Crystal  Space group  Case  Method  Remark  Result
nitrogen at the symmetric [11̄0] tilt boundary Σ3 (112) of fcc rhodium  -  interstitial solute, areal density 5.65 nm⁻²  r2SCAN + Landauer transport  this method missed its lab check on pure metals' clean boundaries; the solute changed the boundary's structure; may not be converged  change in specific resistance relative to the clean grain boundary 0.077 fΩ m²; AR 0.445 fΩ m²; average reflection probability R 50.7 %; Landauer–Büttiker conductance per unit area 1.140 ×10¹⁵ S/m²
InGaZnO₄ in the amorphous state  -  O atom (bonded to 2 In and 1 Ga; 3.82 Å from the defect) at an O vacancy holding two H (charge +2; as one H on metal and a hydroxyl; the missing O was bonded to 3 In; nearest metals In at 2.0 Å, In at 2.1 Å, In at 2.3 Å, Zn at 3.1 Å and In at 3.2 Å)  r2SCAN meta-GGA  not checked against measurements; a learned potential made the glass; without the cell's charged background, about 0.2 eV higher per unit of positive charge; with the core hole its sign may differ  ΔE_B(O 1s, initial state) with respect to the pristine-film O average -0.09 eV; initial-state ΔBE(O 1s) vs. the same atom without the defect -0.29 eV
elementary step SiH₃Cl* + * → SiH₂Cl* + H* on TaSi₂(101̄2) with Si termination  -  -  optB88-vdW//rev-vdW-DF2  not checked against measurements  reaction energy at infinite separation of the adsorbed species -0.32 eV
amorphous indium gallium zinc oxide with an atomic ratio of In:Ga:Zn = 2:2:1  -  O atom (bonded to 2 In, 1 Ga and 1 Zn; 3.35 Å from the defect) at interstitial H (charge -1; as a hydroxyl; nearest metals Ga at 2.3 Å, In at 2.5 Å, In at 2.7 Å, In at 2.9 Å and Zn at 3.2 Å)  LAK on r2SCAN geometries  such values missed their lab check; a learned potential made the glass; metals trap two of the electrons, and in HSE06 such forms are almost never as stable as charge +1  ¹⁷O QCC (C_Q) 2.99 MHz
initially clean α-Al₂O₃(0001) slab in which 2.9 oxygen atoms per nm² have each been exchanged for 2 Cl  -  lateral cell area of 1.37 nm²  r2SCAN+rVV10  -  shift of the vacuum level from the unmodified surface, relative to the potential deep in the slab 2.65 eV
Na–Ti pair (neutral atoms, isolated)  -  lowest state found, repulsive part of V(R), classical collision of moving Na with stationary Ti, lab-frame projectile energy  scalar-relativistic r2SCAN  not checked against measurements  −(1/N)(dE/dx)_n at E = 148 eV 187 eV Å²; −(1/N)(dE/dx)_n at E = 444 eV 291 eV Å²; −(1/N)(dE/dx)_n at E = 1480 eV 448 eV Å²; −(1/N)(dE/dx)_n at E = 4441 eV 582 eV Å²
S_Sc substitutional defect at the coincidence interface between Al₃Sc(111) and O-terminated SiO₂(0001) (α-quartz)  -  substitutional solute on the Sc sublattice at 1.2 Å from the interfacial plane, 0.87 nm² per solute, 3:4 supercell matching, rotation 30°, in-plane strain in SiO₂ of 1.7% and 1.7%  r2SCAN meta-GGA  not checked against measurements; an idealized interface, with no sites tried inside the SiO2; the partner has distorted; a lower structure may exist; the solute relaxes over 1 Å off that site  energy of the segregated solute minus that of the solute on a substitutional site in bulk Al₃Sc -3.11 eV
zinc-blende BP  F-43m  Fe on B's site  DD-RSH-CAM  -  distance between Fe and its nearest neighbor P in the +1 charge state 2.20 Å; iron displacement from the lattice site in the +1 charge state 0.06 Å; distance between Fe and its nearest neighbor P in the 0 charge state 2.18 Å; iron displacement from the lattice site in the 0 charge state 0.01 Å; distance between Fe and its nearest neighbor P in the -1 charge state 2.17 Å; iron displacement from the lattice site in the -1 charge state 0.01 Å
AlMe2(OiPr) adsorbed on bare NiSi(010), in the setting Pnma, whose b is the shortest axis  -  coverage 0.44 per nm², intact  vdW-DF2  the thin slab distorts; the surface is metastable, as it has a lower form; at best metastable, as a reacted form is lower in r2SCAN+rVV10  d_min(O_ads-Si_surf) 1.79 Å
dissociation of adsorbed cyclo[C(CH₂CH₃)(SiCl)CHCHCHCH] into adsorbed EtCp and SiCl on the Ni-terminated δ-Ni₂Si(100) surface (lattice parameters b < a < c)  -  -  optB88-vdW//rev-vdW-DF2  the same calculation in rev-vdW-DF2 missed its lab check; a lower path, on which other bonds change too, may exist  transition-state energy relative to the adsorbed reactant 1.03 eV
KTaO₃ perovskite  -  pseudomorphic (001) layer, equibiaxial strain -1%, crystal symmetry P4mm, pseudocubic axis convention a ≤ b  GGA-PBEsol  not checked against measurements; functionals disagree on how polar it is  polar displacement parallel to a averaged over tantalum sites 0.000 Å; average polar displacement of Ta along b 0.000 Å; mean polar off-centring of tantalum along the c axis 0.068 Å
Ga–Hf pair (neutral atoms, isolated)  -  lowest state found, a positive value means Hf is the positive end of the dipole  scalar-relativistic r2SCAN  -  dipole moment at a separation of 1.4 Å 2.80 D; dipole moment at a separation of 1.5 Å 2.70 D; dipole moment at a separation of 1.6 Å 2.57 D; dipole moment at a separation of 1.8 Å 2.38 D; dipole moment at a separation of 2 Å 0.95 D; dipole moment at a separation of 2.2 Å 1.15 D
rearranged bare β-Si₃N₄(0001) after 3-for-1 replacement of nitrogen by fluorine (4.0 N replaced per nm²)  -  removal of one surface atom as SiF4(g), lateral cell area of 1.50 nm²  r2SCAN+rVV10  not checked against measurements; a rebuilt layer, which a real surface needn't reach; an upper bound  ΔE_removal at the most favorable site found, with any ligands drawn from the surface 6.44 eV
splitting of SiClOH* into OH* and SiCl* on the Mo₃Si(110) surface with silicon as the outermost layer  -  -  r2SCAN+rVV10//rev-vdW-DF2  the same calculation in rev-vdW-DF2 missed its lab check  transition-state energy relative to the adsorbed reactant 0.46 eV
AlTa₂C  P6₃/mmc, No. 194  interstitial hydrogen (Hᵢ) diffusion, H in 1-fold C coordination at the rate-determining saddle point for three-dimensional diffusion  r2SCAN meta-GGA  -  lower vibrational energy ħω of H perpendicular to the migration path (host atoms fixed) 258 meV; energy ħω of the higher of the two H modes transverse to the diffusion path (frozen lattice) 268 meV
4H-SiC(0001) with each outermost Si atom capped by a single OH  -  reaction O-H* + MoF6 → O-MoF5* + HF, 10 Pa gas pressure, 0.98 nm² cell  transition-state theory on HSE06-D3(BJ)//r2SCAN+rVV10  not checked against measurements; on the hexagonally stacked one of this polytype's two terraces  Arrhenius activation energy for desorption of the gaseous product at 250 °C 0.32 eV; log10 k in s⁻¹ for the product desorption step at 250 °C 12.7
quartz (SiO₂)  P3₂21, No. 154  oxygen–oxygen complex (Oᵢ–Oᵢ), charge 0, spin 1, about C1 symmetry, nucleus: O with 2 Si at 1.61 to 1.62 Å, 2.41 Å from the atom with the most spin  r2SCAN on HSE06 geometries  -  quadrupolar coupling constant χ of oxygen-17 -5.76 MHz; net unpaired spin inside the atomic Voronoi polyhedron 0.016 electrons
polar orthorhombic HfO₂ (space group 29) with a cation-site Si fraction of 6.25%  -  coherent with the (111) plane of the polar phase at 0% biaxial strain, in its own most stable orientation, one SQS supercell (Hf₃₀Si₂O₆₄)  r2SCAN+rVV10  -  average effective coordination number of Si 5.3; mean bond length around Si 1.799 Å; average effective coordination number of Hf 6.4; mean bond length around Hf 2.114 Å; average effective coordination number of O 3.1; mean bond length around O 2.079 Å
amorphous indium gallium zinc oxide (In:Ga:Zn = 3:1:2 in atomic ratio) with interstitial hydrogen  -  number of atoms: 168, sample index: 7, Fermi level: CBM, reference: ½H₂  HSE06 hybrid DFT  a learned potential made the glass; not checked against measurements; includes a lasting rearrangement of the glass  minimum E_form over sites (q = -1, hydroxyl next to 2 trapped electrons) -0.01 eV
amorphous In-Ga-Zn oxide (In:Ga:Zn = 10:1:1)  -  Ga atom (bonded to 5 O; 3.90 Å from the defect) at an O vacancy holding one H (charge -1; as H on metal; the missing O was bonded to 3 In; nearest metals Ga at 1.6 Å, In at 2.1 Å, In at 2.1 Å, In at 2.2 Å and In at 3.9 Å)  r2SCAN meta-GGA  such values missed their lab check; a learned potential made the glass; it may ionize in a larger cell; metals trap two of the electrons, and in HSE06 such forms are almost never as stable as charge +1  ⁷¹Ga C_Q -22.8 MHz; asymmetry parameter of the nuclear quadrupole interaction 0.71
a free-standing (001) film of 6 cation layers cut from polar orthorhombic (Pca21) HfO2  -  polar axis c, with 1 H2O taken up on each face per 26 Å² cell, faces named by its polarization as cut  LDA on r2SCAN+rVV10 geometries  not checked against measurements; the film left that phase as it relaxed, and what it became depends on the search; sensitive to the arrangement of H  E_vac(P+ face) − E_vac(P− face) 0.00 eV
one calcium atom on free-standing graphene with a double vacancy whose 4 edge atoms are replaced by oxygen  -  -  HSE06+rVV10 on r2SCAN+rVV10 geometries  the same calculation in r2SCAN+rVV10 missed its lab check  binding strength at the deepest site, measured from the isolated atom (positive if bound) 2.53 eV; transition-state energy relative to the isolated atom, for passage through the sheet -0.72 eV; most favourable site energy, adatom on the perfect sheet taken as zero -1.63 eV; energy at the top of the pass-through path measured from the adatom state on the pristine monolayer 0.18 eV
amorphous In2O3  -  O atom (bonded to 3 In; 2.72 Å from the defect) at an O vacancy holding two H (charge +2; as one H on metal and a hydroxyl; the missing O was bonded to 4 In; nearest metals In at 2.0 Å, In at 2.1 Å, In at 2.7 Å, In at 2.8 Å and In at 3.8 Å)  HSE06 on r2SCAN geometries  such values missed their lab check; a learned potential made the glass  ¹⁷O QCC (C_Q) 5.67 MHz
C–Si bond cleavage in chemisorbed SiC, leaving C and Si adatoms on Ru(101̄5)  -  -  harmonic transition-state theory on optB88-vdW//rev-vdW-DF2  the same calculation in rev-vdW-DF2 missed its lab check on barriers  decadic logarithm of the forward rate coefficient in s⁻¹ at 200 °C 11.3; decadic logarithm of the forward rate coefficient in s⁻¹ at 300 °C 11.6; decadic logarithm of the forward rate coefficient in s⁻¹ at 400 °C 11.8; common logarithm of the rate constant of the back reaction in s⁻¹ per site, at 300 °C and unit coverages 3.5